Compound	Symmetry	System	Functional	Remark	Result
Ta	Im3̄m	freestanding (100) thin film (t = 0.66 nm), thickness of 4 atomic planes	RPBE on rescaled r2SCAN geometries	not checked against measurements	energy ΔE above the bulk crystalline phase (T = 0 K) 0.889 eV atom⁻¹; (E − E_bulk)/A at 0 K (A the nominal surface area) 2.55 J/m²
Ag	Fm3̄m	unsupported nanowire of diameter 0.55 nm with its axis along [110], made, periodic cell containing 4 atoms	r²SCAN	not checked against measurements	energy ΔE above the bulk crystalline phase (T = 0 K) 0.836 eV atom⁻¹; (E − E_bulk)/A at 0 K (A the nominal surface area) 1.07 J/m²
MoSi2	I4/mmm	free-standing 1.81 nm thick (110) film, 8 atomic layers	r²SCAN	not checked against measurements	energy ΔE above the bulk crystalline phase (T = 0 K) 0.212 eV atom⁻¹; (E − E_bulk)/A at 0 K (A the nominal surface area) 2.30 J/m²
Nb	Im3̄m	freestanding (110) thin film (t = 2.35 nm), thickness of 10 atomic planes	r²SCAN	not checked against measurements	energy ΔE above the bulk crystalline phase (T = 0 K) 0.214 eV atom⁻¹; (E − E_bulk)/A at 0 K (A the nominal surface area) 2.20 J/m²
Cu	Fm-3m	free-standing 1.86 nm thick (111) film, 9 atomic layers	RPBE on rescaled r2SCAN geometries	not checked against measurements	energy ΔE above the bulk crystalline phase (T = 0 K) 0.089 eV atom⁻¹; (E − E_bulk)/A at 0 K (A the nominal surface area) 1.09 J/m²
intermetallic Al₃Ti	I4/mmm	freestanding (001) thin film (t = 1.93 nm), D022 structure, 9 atomic layers, both faces Al-terminated	PBEsol on rescaled r2SCAN geometries	not checked against measurements	formation energy per atom relative to the bulk compound at 0 K (chemical potential of excess atoms taken from aluminum metal) 0.137 eV atom⁻¹; nominal-area surface energy γ (0 K, excess atoms at the chemical potential of bulk Al metal) 1.36 J/m²
Ni₂Si (nickel silicide)	Pnma	freestanding (100) thin film (t = 0.49 nm), 12 atomic layers, symmetric Ni termination, as-cut d12 = 0.63 Å to the subsurface Ni layer	RPBE on rescaled r2SCAN geometries	not checked against measurements	energy ΔE above the bulk crystalline phase (T = 0 K) 0.443 eV atom⁻¹; (E − E_bulk)/A at 0 K (A the nominal surface area) 1.58 J/m²
Mo	Im3̄m	freestanding (111) thin film (t = 0.91 nm), thickness of 10 atomic planes	r²SCAN	not checked against measurements	energy ΔE above the bulk crystalline phase (T = 0 K) 0.700 eV atom⁻¹; (E − E_bulk)/A at 0 K (A the nominal surface area) 3.26 J/m²
intermetallic CuAl₂	I4/mcm	unsupported nanowire of diameter 1.35 nm with its axis along [110], made, 84-atom Al₅₆Cu₂₈ repeat unit	PBEsol on rescaled r2SCAN geometries	not checked against measurements	energy ΔE above the bulk crystalline phase (T = 0 K) 0.401 eV atom⁻¹; (E − E_bulk)/A at 0 K (A the nominal surface area) 1.50 J/m²
NbAs (niobium arsenide)	I4₁md	unsupported nanowire of diameter 0.43 nm with its axis along [110], made, 4-atom Nb₂As₂ repeat unit	RPBE on rescaled r2SCAN geometries	not checked against measurements	energy ΔE above the bulk crystalline phase (T = 0 K) 1.464 eV atom⁻¹; (E − E_bulk)/A at 0 K (A the nominal surface area) 1.40 J/m²
TiSi (titanium silicide)	Pnma	freestanding (010) thin film (t = 0.54 nm), thickness of 3 atomic planes	PBEsol on rescaled r2SCAN geometries	not checked against measurements	energy ΔE above the bulk crystalline phase (T = 0 K) 0.725 eV atom⁻¹; (E − E_bulk)/A at 0 K (A the nominal surface area) 2.17 J/m²
CoAl	Pm-3m	free-standing 0.46 nm diameter [110] nanowire, 6 atoms per repeat, as Al3Co3	GGA-PBEsol	not checked against measurements; partly reconstructed from the ideal cut	energy ΔE above the bulk crystalline phase (T = 0 K) 1.742 eV atom⁻¹; (E − E_bulk)/A at 0 K (A the nominal surface area) 2.88 J/m²
Ir	Fm3̄m	unsupported nanowire of diameter 1 nm with its axis along [100], made, periodic cell containing 21 atoms	r²SCAN	not checked against measurements	energy ΔE above the bulk crystalline phase (T = 0 K) 1.191 eV atom⁻¹; (E − E_bulk)/A at 0 K (A the nominal surface area) 3.32 J/m²
W	Im3̄m	freestanding (110) thin film (t = 0.45 nm), thickness of 2 atomic planes	RPBE on rescaled r2SCAN geometries	not checked against measurements	energy ΔE above the bulk crystalline phase (T = 0 K) 1.323 eV atom⁻¹; (E − E_bulk)/A at 0 K (A the nominal surface area) 2.93 J/m²
intermetallic NiAl	Pm3̄m	unsupported nanowire of diameter 1.46 nm with its axis along [110], made, 58-atom Al₂₉Ni₂₉ repeat unit	PBEsol on rescaled r2SCAN geometries	not checked against measurements	energy ΔE above the bulk crystalline phase (T = 0 K) 0.469 eV atom⁻¹; (E − E_bulk)/A at 0 K (A the nominal surface area) 2.34 J/m²
Os	P6₃/mmc	freestanding (0001) thin film (t = 4.97 nm), thickness of 23 atomic planes	PBEsol on rescaled r2SCAN geometries	not checked against measurements	energy ΔE above the bulk crystalline phase (T = 0 K) 0.118 eV atom⁻¹; (E − E_bulk)/A at 0 K (A the nominal surface area) 3.38 J/m²
TiSi₂ (titanium silicide)	Fddd	freestanding (111) thin film (t = 0.87 nm), a < b < c, 14 atomic layers thick, both surfaces Si-terminated, cut 0.28 Å above the next Si plane	PBEsol on rescaled r2SCAN geometries	not checked against measurements; partly reconstructed from the ideal cut	E − E_bulk per atom (0 K, μ of excess atoms set to that of diamond-cubic Si) 0.405 eV atom⁻¹; surface energy per nominal area at 0 K (excess atoms referenced to diamond-cubic Si) 2.03 J/m²
ZrN (zirconium nitride)	Fm3̄m	freestanding (100) thin film (t = 0.23 nm), thickness of 1 atomic plane	RPBE on rescaled r2SCAN geometries	not checked against measurements	energy ΔE above the bulk crystalline phase (T = 0 K) 1.073 eV atom⁻¹; (E − E_bulk)/A at 0 K (A the nominal surface area) 1.61 J/m²
WSi2	I4/mmm	free-standing 0.63 nm diameter [001] nanowire, 18 atoms per repeat, as W6Si12	r²SCAN	not checked against measurements	energy ΔE above the bulk crystalline phase (T = 0 K) 1.314 eV atom⁻¹; (E − E_bulk)/A at 0 K (A the nominal surface area) 2.46 J/m²
CoSi₂ (cobalt silicide)	Fm3̄m	unsupported nanowire of diameter 0.87 nm with its axis along [110], made, 18-atom Co₆Si₁₂ repeat unit	PBEsol on rescaled r2SCAN geometries	not checked against measurements	energy ΔE above the bulk crystalline phase (T = 0 K) 0.828 eV atom⁻¹; (E − E_bulk)/A at 0 K (A the nominal surface area) 2.32 J/m²
intermetallic RuAl	Pm3̄m	freestanding (100) thin film (t = 1.04 nm), 7 atomic planes, top and bottom surfaces terminated by aluminum	RPBE on rescaled r2SCAN geometries	not checked against measurements	formation energy per atom relative to the bulk compound at 0 K (chemical potential of excess atoms taken from aluminum metal) 0.098 eV atom⁻¹; nominal-area surface energy γ (0 K, excess atoms at the chemical potential of bulk Al metal) 0.60 J/m²
RuSi (ruthenium silicide)	Pm3̄m	freestanding (100) thin film (t = 0.73 nm), 5 atomic planes, top and bottom surfaces terminated by silicon	PBEsol on rescaled r2SCAN geometries	not checked against measurements	E − E_bulk per atom (0 K, μ of excess atoms set to that of diamond-cubic Si) 0.470 eV atom⁻¹; surface energy per nominal area at 0 K (excess atoms referenced to diamond-cubic Si) 2.22 J/m²
TiN	Fm-3m	free-standing 0.96 nm diameter [100] nanowire, 32 atoms per repeat, as Ti16N16	PBEsol on rescaled r2SCAN geometries	not checked against measurements	energy ΔE above the bulk crystalline phase (T = 0 K) 0.468 eV atom⁻¹; (E − E_bulk)/A at 0 K (A the nominal surface area) 1.91 J/m²
intermetallic Al₃Sc	Pm3̄m	freestanding (111) thin film (t = 1.42 nm), thickness of 6 atomic planes	RPBE on rescaled r2SCAN geometries	not checked against measurements	energy ΔE above the bulk crystalline phase (T = 0 K) 0.172 eV atom⁻¹; (E − E_bulk)/A at 0 K (A the nominal surface area) 1.11 J/m²
Co	Fm3̄m	freestanding (111) thin film (t = 0.4 nm), thickness of 2 atomic planes	r2SCAN on rescaled PBEsol geometries	not checked against measurements	energy ΔE above the bulk crystalline phase (T = 0 K) 0.759 eV atom⁻¹; (E − E_bulk)/A at 0 K (A the nominal surface area) 2.28 J/m²
Mo₃Si (molybdenum silicide)	Pm3̄n	unsupported nanowire of diameter 0.55 nm with its axis along [100], made, 8-atom Mo₆Si₂ repeat unit	RPBE on rescaled r2SCAN geometries	not checked against measurements	energy ΔE above the bulk crystalline phase (T = 0 K) 1.674 eV atom⁻¹; (E − E_bulk)/A at 0 K (A the nominal surface area) 2.49 J/m²
Pd₂Si (palladium silicide)	P6̄2m	unsupported nanowire of diameter 0.58 nm with its axis along [21̄1̄0], made, 12-atom Pd₈Si₄ repeat unit	r²SCAN	not checked against measurements; partly reconstructed from the ideal cut	energy ΔE above the bulk crystalline phase (T = 0 K) 1.043 eV atom⁻¹; (E − E_bulk)/A at 0 K (A the nominal surface area) 1.70 J/m²
PtAl	P213	free-standing 0.56 nm thick (111) film, 8 atomic layers, unlike faces with the top one Pt-terminated and cut 0.87 Å above the next Al layer	r²SCAN	not checked against measurements	energy ΔE above the bulk crystalline phase (T = 0 K) 0.617 eV atom⁻¹; (E − E_bulk)/A at 0 K (A the nominal surface area) 1.92 J/m²
WC (tungsten carbide)	P6̄m2	unsupported nanowire of diameter 0.97 nm with its axis along [101̄0], made, 36-atom W₁₈C₁₈ repeat unit	r²SCAN	not checked against measurements	energy ΔE above the bulk crystalline phase (T = 0 K) 1.228 eV atom⁻¹; (E − E_bulk)/A at 0 K (A the nominal surface area) 4.58 J/m²
MoP (molybdenum phosphide)	P6̄m2	freestanding (0001) thin film (t = 3.02 nm), 19 atomic planes, top and bottom surfaces terminated by molybdenum	PBEsol on rescaled r2SCAN geometries	not checked against measurements	formation energy per atom relative to the bulk compound at 0 K (chemical potential of excess atoms taken from molybdenum metal) 0.205 eV atom⁻¹; nominal-area surface energy γ (0 K, excess atoms at the chemical potential of bulk Mo metal) 3.49 J/m²
intermetallic IrAl	Pm3̄m	freestanding (110) thin film (t = 2.33 nm), thickness of 11 atomic planes	RPBE on rescaled r2SCAN geometries	not checked against measurements	energy ΔE above the bulk crystalline phase (T = 0 K) 0.118 eV atom⁻¹; (E − E_bulk)/A at 0 K (A the nominal surface area) 1.60 J/m²
NiSi₂ (nickel silicide)	Fm3̄m	freestanding (111) thin film (t = 0.93 nm), 9 atomic layers thick, Si surface and Ni subsurface layers on each side, 0.78 Å apart before relaxation	r²SCAN	not checked against measurements	energy ΔE above the bulk crystalline phase (T = 0 K) 0.196 eV atom⁻¹; (E − E_bulk)/A at 0 K (A the nominal surface area) 1.12 J/m²